DFT results

| compound | case | functional | remark | result |
|---|---|---|---|---|
| •N≡Si2Ga dangling bond with an added F, near the interface of Si₃N₄ on polar-face GaN | Ga-face (0001) GaN/a-Si₃N₄ interface 1, 1.1 Å into the Si₃N₄ | HISS | one site in one model; a metastable level in HSE06; the glass itself may hold the carrier; a lower structure may be missing; a nearby site is lower; a lower state of another sort isn't counted; the defect moves or rebonds away from this site; the carrier is trapped on other atoms nearby; the same calculation in HSE06 missed its lab check | E(+1/0) − EV, with EV of GaN 0.54 eV |
| Ga vacancy near the interface of a HfO₂ layer on a GaN(0001) substrate | 0.9 Å inside GaN from its Ga-polar (0001) interface with HfO₂ (interface 1), bonded to 3 N and 1 O | r²SCAN | one site in one model; a metastable level in HSE06; the same calculation in HSE06 missed its lab check | E(-1/-2) − EV, with EV of GaN 1.15 eV |